Simulation summary

Within rev-vdW-DF2, solid Pt(cod)(C4F9)2 (C4F9 has SMILES F[C-](F)C(F)(F)C(F)(F)C(F)(F)F) (molecular crystal, space group P-1, 4 formula units per primitive cell) is found to have an average Pt–C bond length of 2.222 Å, a closest approach of fluorine and hydrogen atoms in different molecules of 2.29 Å, a shortest intermolecular fluorine–fluorine contact distance of 2.75 Å, a closest approach of fluorine and carbon atoms in different molecules of 3.15 Å and a closest approach of platinum and carbon atoms in different molecules of 3.92 Å.